DFT results

r2SCAN+rVV10 run on Ag₃K₃Sb₂ (R3̄m, #166), neutral missing Sb atom (VSb), supercell size: 32 atoms, reference: pure elements finished: defect formation enthalpy ΔH_f = 2.78 eV
WC run on In₂PtSc (C2/m, #12), neutral O interstitial (Oᵢ), supercell size: 32 atoms, reference: pure elements (remark: doubtful: it includes the strain energy of another functional's geometry) finished: defect formation enthalpy ΔH_f = -2.40 eV
r2SCAN+D4 run on CuAg₄ (C2/m, #12), neutral missing Ag atom (VAg), copper-rich, 30 atoms/cell finished: defect formation enthalpy ΔH_f = 1.06 eV
HSE06 run on InAu₄ (C2/m, #12), neutral antisite In on the Au sublattice (InAu), gold-rich, 30 atoms/cell (remark: doubtful: it includes the strain energy of another functional's geometry) finished: defect formation enthalpy ΔH_f = 0.46 eV
PET-OMAD-S (machine-learned potential) run on PdCs₂SeTe (Imm2, #44), neutral interstitial Cs (Csᵢ), supercell size: 35 atoms, reference: pure elements finished: defect formation enthalpy ΔH_f = 0.81 eV
r2SCAN run on HfNiGe (F-43m), neutral Ge vacancy, 24-atom cell, from the pure elements finished: defect formation enthalpy ΔH_f = 4.73 eV
PET-OMat-S (machine-learned potential) run on MgLa2Ge2 (P4/mbm), neutral Ge vacancy, 30-atom cell, from the pure elements finished: defect formation enthalpy ΔH_f = 2.14 eV
r2SCAN+D4 run on Ga3AlSb4 (Pm), neutral Sb vacancy (site 2 of 4), 32-atom cell, from the pure elements finished: defect formation enthalpy ΔH_f = 3.34 eV